Within LAK on r2SCAN geometries, an O atom (of a hydroxyl; neighbours Ga at 1.93 Å (which has 5 O), Ga at 1.96 Å (5 O); H at 0.981 Å; 0.98 Å from the defect) at interstitial H (charge -1; as a hydroxyl; nearest metals Ga at 2.4 Å, Ga at 2.5 Å, Ga at 2.5 Å, Ga at 2.6 Å and Ga at 2.7 Å) in amorphous Ga2O3 (remark: such values missed their lab check; a learned potential made the glass; metals trap two of the electrons, and in HSE06 such forms are almost never as stable as charge +1; includes a lasting rearrangement of the glass) is found to have a ¹⁷O C_Q of 4.50 MHz and a ηQ of 0.69.
Within PBEsol, dual cation-doped m-ZrO2 (P21/c) with La on 6.25% and Y on 6.25% of cation sites and charge-compensating vacancies on 3.12% of O sites (fully relaxed, single Zr28La2Y2O62 SQS) is found to have a direction-averaged clamped-strain static permittivity of 21.2, a smallest principal value of εr^S (static) of 18.3, an intermediate principal component of the static permittivity tensor (clamped) of 21.7 and a largest principal static εr at constant strain of 23.6.
Within PBE0-D3(BJ)//ωB97X-D3(BJ), gaseous TeMe(CF3) (name: methyl(trifluoromethyl)tellurium) (remark: not checked against measurements) is found to have a vertical ionization energy of 8.68 eV, an IE_ad of 8.52 eV, an EA_adiab of 0.47 eV and a negative-ion vertical detachment energy of 1.64 eV.
Within r2SCAN+rVV10//rev-vdW-DF2, the reaction Ta((CH3)3CN)(N(CH3)2)3(g) + 3 Al(CH3)3(g) → Al3Ta(s) + CH3C(CH2)CH3(g) + 3 CH3NCH2(g) + 4 C2H4(g) + HCN(g) + 7 H2(g) (remark: this method missed its lab check, putting depositions too far uphill) is found to have a reaction energy without zero-point or thermal corrections of 11.34 eV, a Gibbs free energy change at 200 °C for gaseous reactants and products each at 1 bar of 2.88 eV, a Gibbs free energy change at 300 °C for gaseous reactants and products each at 1 bar of 1.43 eV and a Gibbs free energy change at 400 °C for gaseous reactants and products each at 1 bar of -0.02 eV.
Ti at an interstitial site in zincblende zinc telluride was studied in DD-RSH-CAM, where its nearest-neighbor Ti-Zn distance (charge state +2) equals 2.85 angstrom and its nearest-neighbor Ti-Zn distance (charge state +1) equals 2.79 angstrom.
gaseous Si(OH)2(OEt) (name: ethoxodihydroxosilicon) was studied in ωB97X-D3(BJ), where its shortest Si–O bond length (central atom to ligand) equals 1.635 angstrom, its longest Si–O distance from the central atom to a ligand equals 1.648 angstrom, its smallest oxygen–silicon–oxygen angle equals 108 ° and its widest angle at silicon between two Si–O bonds equals 109 °.
Within B3LYP-D4/C-PCM, the third transition state in the aqueous cleavage of the Si-O bond of Si(OH)2F-OSiH3 (a cluster model of SiO2) by HF with HCl (3 further explicit waters, etchant at 1 mol/L, its parts already together, associative path; at this point: Si-O breaks) is found to have a silicon–oxygen separation along the bond to the leaving group of 2.221 angstrom and a modulus of the imaginary frequency ωi of 151 cm⁻¹.
Within rev-vdW-DF2, gaseous Al(C7H13N)Cl2H (C7H13N has SMILES C1CN2CCC1CC2) (from the crystal with space group P21/c, hypothetical packing copied from the Ga analogue) is found to have a permanent electric dipole moment (μ) of 7.69 D, a lowest harmonic wavenumber of 50 cm⁻¹, a mean distance between bonded aluminum and chlorine atoms of 2.148 angstrom and a mean distance between bonded aluminum and nitrogen atoms of 2.015 angstrom.